Calculated properties

ordered Mg0.2Cd0.8Te (I-4m2) was studied in PBEsol (remark: without LO-TO splitting), where its highest Γ-point phonon frequency equals 266 cm⁻¹.
Within PBEsol, HfAl2Mn3 (P4/mmm) (remark: doubtful: it relaxed to a cell whose proportions differ from the given one's by over 8%; without LO-TO splitting) is found to have a highest Γ-point phonon frequency of 315 cm⁻¹.
Pd7Tl (I4/mmm) was studied in GFN1-xTB (tight binding) (remark: without LO-TO splitting), where its highest Γ-point phonon frequency equals 172 cm⁻¹.
Within r2SCAN+D3(BJ), SnCl3 (C2/m) (remark: without LO-TO splitting) is found to have a highest Γ-point phonon frequency of 379 cm⁻¹.
Mg2Co3Ga (R-3m) (-2% biaxial strain in the (0001) plane) was studied in PBEsol (remark: without LO-TO splitting), where its highest Γ-point phonon frequency equals 361 cm⁻¹.
CaLa2TiO6 (R3) was studied in SevenNet-l3i5 (machine-learned potential) (remark: without LO-TO splitting), where its highest Γ-point phonon frequency equals 648 cm⁻¹.
In5Ga2As3Bi4 (R3m) was studied in PBEsol (remark: without LO-TO splitting), where its highest Γ-point phonon frequency equals 228 cm⁻¹.
Within HSE06, ZnIn3AsTe4 (P1) (remark: without LO-TO splitting) is found to have a highest Γ-point phonon frequency of 218 cm⁻¹.